Ti₂Nb₃Fe [R-3m] by AM05 => DOS near E_F (about ±0.4 eV) 0.933 states/eV per atom
KRbAl₂O₄ [I-4] by MS1 => mean atomic volume 15.3 A^3/atom
AlGaNb₂O₈ [Cm] by DFT (r2SCAN) => calculated minimum direct band gap 4.258 eV
Hg₃S₂Se [P6₃mc] by r2SCAN+D3(BJ)-ATM => formation energy from the elements -0.25 eV atom⁻¹
Zr₃V₃SiAs₂ [P-62m] by DFT (PBEsol) => lowest q = 0 optical phonon frequency ν_opt (minus sign if imaginary) 141.3 cm^-1
Sr₂CoZnO₂Se₂ [P3m1], ε_[11-20] = -0.5%, uniaxial by CHGNet 0.3.0+D3(BJ) (machine-learned potential) (remark: not the ground state) => strain energy per atom 0.065 meV atom⁻¹, longitudinal stress in uniaxial tension (+) or compression (−) -0.200 GPa
ordered Si₀.₃₇₅Ge₀.₆₂₅ [R3m] by DFT (r2SCAN) => calculated VBM–CBM gap 0.62 eV
Ti2Cr [Cmcm], +1.2% uniaxial strain along [010] by PET-MAD-S 1.6 (machine-learned potential) (remark: without LO-TO splitting) => top zone-centre optical mode 269 cm^-1
Ta₂CoRu₅ [I4/mmm] by hybrid DFT (HSE06) (remark: without LO-TO splitting) => top zone-centre optical mode 252 cm^-1
Zr₃S₂Se₄ [P-3m1], under biaxial strain of +2% in the (0001) plane by PET-MAD-S 1.6+D3(BJ) (machine-learned potential) => lowest q = 0 optical phonon frequency ν_opt (minus sign if imaginary) 21.19 cm^-1
Pt2SiGe [Pmc21] by r2SCAN+SOC => calculated VBM–CBM gap 0.00 eV
SrPdH₆ [R-3m] by MACE-MPA-0 (machine-learned potential) => C44 25.41 GPa, VRH Poisson's ratio 0.258, longitudinal sound velocity v_l (polycrystalline) 4.246 km s⁻¹, polycrystalline shear wave velocity 2.424 km s⁻¹, θ_D from the mean sound velocity 367.5 K
Ti₂RuSi₂ [Immm], under biaxial strain of +0.8% in the (001) plane by DFT (r2SCAN) (remark: without LO-TO splitting) => top zone-centre optical mode 488 cm^-1
Nb₄Co₃Ir [I4/mmm], ε_[110] = -4.5%, uniaxial by hybrid DFT (HSE06) => DOS near E_F (about ±0.2 eV) 0.747 states/eV per atom, strain energy per atom 8.783 meV atom⁻¹, longitudinal stress in uniaxial tension (+) or compression (−) -4.309 GPa
Co2Ni4In2BC [I4/mmm] by r2SCAN+rVV10 => DOS near E_F (about ±0.2 eV) 0.376 states/eV per atom, degree of spin polarisation around E_F -3.17 %, max. atomic spin moment m_s 1.160 Bohr magnetons
LiCaCoH₆ [F-43m], under biaxial strain of -1% in the (110) plane by DFT (r2SCAN) => lowest q = 0 optical phonon frequency ν_opt (minus sign if imaginary) 168.1 cm^-1, mean electronic dielectric constant ε_∞ 3.994, long-wavelength index of refraction (isotropic average) 1.998
BeHg₃S₂Se₂ [Fmm2], +2% biaxial strain in (001), no Poisson relaxation by hybrid DFT (HSE06) => calculated VBM–CBM gap 0.98 eV
CoPSe [Pmn21] by vdW-DF2 => formation energy from the elements -0.32 eV atom⁻¹
Sc₂InAlN₄ [P4mm], +2.25% biaxial strain in (001), no Poisson relaxation by TPSSh => calculated VBM–CBM gap 1.10 eV
Zr₄CdAg [P4/mmm] by MACE-MPA-0 (machine-learned potential) => Hill-averaged shear modulus G_H 30.96 GPa, Young's modulus (Voigt–Reuss–Hill average) 82.80 GPa, C11 133.5 GPa, C12 46.26 GPa, C13 75.47 GPa, C33 102.0 GPa
LaAlTa₂O₈ [P2/m] by DFT (r2SCAN) => mass per unit volume 7.380 g/cc, ⟨d_NN⟩ 1.979 Å, lattice parameter a 4.699 Å, lattice parameter b 3.142 Å, unit-cell parameter c 9.994 Å, lattice angle β of the conventional cell 90.33 deg
LaScF₆ [Fm-3m] by SevenNet-l3i5 (machine-learned potential) => lowest q = 0 optical phonon frequency ν_opt (minus sign if imaginary) -52.73 cm^-1
NaOsF₆ [R-3] by DFT (PBEsol) (remark: doubtful: the cell is unstable against strain in DFT) => C11 9.19 GPa, C12 30.37 GPa, C13 11.77 GPa, C33 26.81 GPa, C44 5.62 GPa
ordered Sn₀.₅Ge₀.₅N [I-42d] by hybrid DFT (HSE06) => formation energy from the elements 0.45 eV atom⁻¹